Computed values

Formula, Symmetry, Theory, "E_mix (ref. Ti2TaRu3 and Ti2NbRu3, both Cmmm) [meV per atom]"
Ti4TaNbRu6, Amm2, GGA-PBEsol, -0.314